Q: What does DFT (r2SCAN) give for an O atom (bonded to 1 In and 2 Ga; 3.73 Å from the defect) at an O vacancy (charge +2; the missing O was bonded to 1 In and 2 Ga; nearest metals Ga at 2.1 Å, Ga at 2.3 Å, In at 3.2 Å, In at 3.4 Å and Ga at 3.5 Å) in a-InGaZnO (In:Ga:Zn = 1:2:1) (remark: such values missed their lab check; a learned potential made the glass; the structure isn't a minimum in HSE06; includes a lasting rearrangement of the glass)?
A: The quadrupole coupling C_Q of ¹⁷O is 4.69 MHz and the field-gradient asymmetry η is 0.72.

Q: What does HSE06 on r2SCAN geometries give for an O atom (bonded to 3 Ga; 2.61 Å from the defect) (the higher in coupling of 2 such) at an O vacancy holding two H (charge +2; as one H on metal and a hydroxyl; the missing O was bonded to 3 Ga; nearest metals Ga at 1.9 Å, Ga at 2.0 Å, Ga at 2.1 Å, Zn at 3.0 Å and Ga at 3.1 Å) in amorphous Ga-Zn oxide (Ga:Zn = 5:1) (remark: such values missed their lab check; a learned potential made the glass)?
A: The quadrupole coupling C_Q of ¹⁷O is 6.16 MHz.

Q: What does DFT (r2SCAN) give for an O atom (bonded to 2 In and 1 Ga; 2.73 Å from the defect) at an O vacancy (charge +2; the missing O was bonded to 3 In and 1 Ga; nearest metals In at 2.2 Å, In at 2.3 Å, In at 2.5 Å, Ga at 2.6 Å and Ga at 3.1 Å) in a-InGaZnO (In:Ga:Zn = 2:1:3) (remark: such values missed their lab check; a learned potential made the glass)?
A: The quadrupole coupling C_Q of ¹⁷O is 4.83 MHz and the field-gradient asymmetry η is 0.56.

Task: estimate the LAK on r2SCAN geometries result for an O atom (bonded to 3 Zn; to 1 Ga and 2 Zn without the defect; 3.58 Å from the defect) at an O vacancy (charge +2; the missing O was bonded to 2 Ga and 1 Zn; nearest metals Zn at 1.6 Å, Ga at 2.2 Å, Ga at 2.6 Å, Zn at 3.2 Å and Ga at 3.3 Å) in amorphous Ga-Zn-O with Ga:Zn = 1:1 (remark: such values missed their lab check; a learned potential made the glass; includes a lasting rearrangement of the glass).
Answer: quadrupole coupling C_Q of ¹⁷O 4.65 MHz

Task: estimate the HSE06 on r2SCAN geometries result for an O atom (bonded to 4 In; 3.87 Å from the defect) at interstitial H (charge -1; as a hydroxyl; nearest metals In at 2.5 Å, In at 2.6 Å, In at 2.7 Å, In at 2.8 Å and In at 2.9 Å) in amorphous In2O3 (remark: such values missed their lab check; a learned potential made the glass; it may ionize in a larger cell; metals trap two of the electrons, and in HSE06 such forms are almost never as stable as charge +1; includes a lasting rearrangement of the glass).
Answer: quadrupole coupling C_Q of ¹⁷O 2.03 MHz

Q: What does LAK on r2SCAN geometries give for an O atom (bonded to 1 In and 3 Zn; 2.82 Å from the defect) at an O vacancy holding one H (charge +1; as H on metal; the missing O was bonded to 2 In and 2 Zn; nearest metals Zn at 2.0 Å, Zn at 2.0 Å, In at 2.2 Å, In at 2.9 Å and Zn at 3.2 Å) in amorphous In-Zn-O with In:Zn = 1:5 (remark: such values missed their lab check; a learned potential made the glass)?
A: The quadrupole coupling C_Q of ¹⁷O is -2.56 MHz.

Q: What does DFT (r2SCAN) give for an O atom (bonded to 3 In and 1 Ga; 3.24 Å from the defect) at an O vacancy (charge +2; the missing O was bonded to 2 In and 1 Ga; nearest metals Ga at 2.0 Å, In at 2.3 Å, In at 2.5 Å, Ga at 2.7 Å and In at 3.0 Å) in amorphous In-Ga-O with In:Ga = 2:1 (remark: such values missed their lab check; a learned potential made the glass)?
A: The quadrupole coupling C_Q of ¹⁷O is 1.64 MHz and the field-gradient asymmetry η is 0.78.

Q: What does HSE06 on r2SCAN geometries give for an O atom (bonded to 2 In and 2 Zn; 3.96 Å from the defect) at interstitial H (charge -1; as H on metal; nearest metals Zn at 1.6 Å, In at 1.9 Å, Ga at 2.5 Å, Ga at 3.0 Å and Ga at 3.4 Å) in a-InGaZnO (In:Ga:Zn = 1:1:2) (remark: such values missed their lab check; a learned potential made the glass; usually not the lowest form at this charge; includes a lasting rearrangement of the glass)?
A: The quadrupole coupling C_Q of ¹⁷O is -2.26 MHz.

Task: estimate the DFT (r2SCAN) result for an O atom (bonded to 1 Ga and 3 Zn; 2.93 Å from the defect) at interstitial H (charge -1; as a hydroxyl; nearest metals Zn at 2.3 Å, Zn at 2.3 Å, Zn at 2.4 Å, Zn at 2.4 Å and Zn at 2.5 Å) in amorphous Ga-Zn oxide (Ga:Zn = 1:5) (remark: such values missed their lab check; a learned potential made the glass; it may ionize in a larger cell; metals trap two of the electrons, and in HSE06 such forms are almost never as stable as charge +1; includes a lasting rearrangement of the glass).
Answer: quadrupole coupling C_Q of ¹⁷O 2.61 MHz and field-gradient asymmetry η 0.74

Q: What does HSE06 on r2SCAN geometries give for an O atom (bonded to 3 In and 1 Zn; 2.68 Å from the defect) at an O vacancy (charge 0; the missing O was bonded to 3 In and 1 Zn; nearest metals Zn at 1.5 Å, In at 2.1 Å, In at 2.1 Å, In at 2.6 Å and In at 3.5 Å) in a-InGaZnO (In:Ga:Zn = 2:1:1) (remark: such values missed their lab check; a learned potential made the glass; it may ionize in a larger cell)?
A: The quadrupole coupling C_Q of ¹⁷O is 1.76 MHz.

Q: What does LAK on r2SCAN geometries give for an O atom (bonded to 3 Ga; 3.46 Å from the defect) at an O vacancy (charge +2; the missing O was bonded to 3 Ga; nearest metals Ga at 2.1 Å, Ga at 2.5 Å, Ga at 2.8 Å, Ga at 3.1 Å and Ga at 3.2 Å) in amorphous In-Ga-O with In:Ga = 1:5 (remark: such values missed their lab check; a learned potential made the glass)?
A: The quadrupole coupling C_Q of ¹⁷O is 4.72 MHz.

Q: What does HSE06 on r2SCAN geometries give for an O atom (bonded to 1 In, 1 Ga and 2 Zn; 3.11 Å from the defect) at interstitial H (charge -1; as H on metal; nearest metals Zn at 1.6 Å, Zn at 1.7 Å, In at 2.9 Å, In at 2.9 Å and Zn at 3.0 Å) in amorphous In-Ga-Zn oxide (In:Ga:Zn = 1:1:4) (remark: such values missed their lab check; a learned potential made the glass; usually not the lowest form at this charge)?
A: The quadrupole coupling C_Q of ¹⁷O is 2.31 MHz.